Computed values

Within r2SCAN meta-GGA, In3MgSr2 (Cm) is found to have a dNN(Mg–In) of 2.93 angstrom, a shortest In–In bond length of 2.96 angstrom and a dNN(Sr–In) of 3.45 angstrom.
Within r2SCAN meta-GGA, Y2Rh3PdIn2 (P3m1) is found to have a dNN(Rh–In) of 2.70 angstrom, a dNN(Pd–In) of 2.74 angstrom and a dNN(Y–Rh) of 2.92 angstrom.
Within r2SCAN meta-GGA, CoPd2Ta (Amm2) is found to have a dNN(Ta–Pd) of 2.66 angstrom, a shortest Pd–Pd bond length of 2.68 angstrom, a dNN(Co–Pd) of 2.69 angstrom and a dNN(Ta–Co) of 2.72 angstrom.
Ag2Mg3Pt (P4/mmm) was studied in r2SCAN meta-GGA, where its dNN(Mg–Pt) equals 2.73 angstrom and its dNN(Mg–Ag) equals 2.86 angstrom.
Within r2SCAN meta-GGA, Co5Ni3 (Cmmm) is found to have a shortest Ni–Ni bond length of 2.43 angstrom and a shortest Co–Co bond length of 2.45 angstrom.
Within r2SCAN+rVV10, PuS4Sr2 (Pbam) is found to have a dNN(Pu–S) of 2.63 angstrom and a dNN(Sr–S) of 2.96 angstrom.
Sr2PdInO6 (P21/c) was studied in r2SCAN meta-GGA, where its dNN(Pd–O) equals 1.98 angstrom, its dNN(In–O) equals 2.13 angstrom and its dNN(Sr–O) equals 2.49 angstrom.
MnRuP (Amm2) was studied in r2SCAN meta-GGA, where its dNN(Mn–P) equals 2.20 angstrom and its dNN(Ru–P) equals 2.37 angstrom.
Cl7Li2Mn2 (C2/m) was studied in r2SCAN+U+rVV10, where its dNN(Mn–Cl) equals 2.33 angstrom and its dNN(Li–Cl) equals 2.48 angstrom.
HgI6Ni2 (P-31m) was studied in r2SCAN+U+rVV10, where its dNN(Ni–I) equals 2.78 angstrom and its dNN(Hg–I) equals 2.98 angstrom.
sodium nitride (Na3N) (P6/mmm) was studied in r2SCAN meta-GGA, where its dNN(Na–N) equals 2.36 angstrom and its shortest Na–Na bond length equals 2.54 angstrom.
BaScPd2Ga2 (P-3m1) was studied in r2SCAN meta-GGA, where its dNN(Pd–Ga) equals 2.58 angstrom, its dNN(Sc–Pd) equals 2.91 angstrom and its dNN(Ba–Ga) equals 3.57 angstrom.
Within r2SCAN meta-GGA, Si3Y5 (P63/mcm) is found to have a dNN(Y–Si) of 2.91 angstrom.
Pt2Si2Sn (P63/mmc) was studied in r2SCAN meta-GGA, where its dNN(Pt–Si) equals 2.39 angstrom and its dNN(Pt–Sn) equals 2.78 angstrom.
BaN3ReSr (P63/mmc) was studied in r2SCAN meta-GGA, where its dNN(Re–N) equals 1.78 angstrom, its dNN(Sr–N) equals 2.60 angstrom and its dNN(Ba–N) equals 3.18 angstrom.
BaCu4O17P4Ti (P4/nmm) was studied in r2SCAN meta-GGA, where its dNN(P–O) equals 1.53 angstrom, its dNN(Ti–O) equals 1.70 angstrom, its dNN(Cu–O) equals 1.93 angstrom and its dNN(Ba–O) equals 2.82 angstrom.